First-principles data

## CuIn3P2Te2 (P-4m2)
r2SCAN+rVV10 results
largest eigenvalue of κ_lat (r2SCAN, phonon BTE, T = 300 K): 12.46 W m⁻¹ K⁻¹

## Cu2HgSiTe2Se2 (C2)
r2SCAN+rVV10 results
largest eigenvalue of κ_lat (r2SCAN, phonon BTE, T = 300 K): 1.74 W m⁻¹ K⁻¹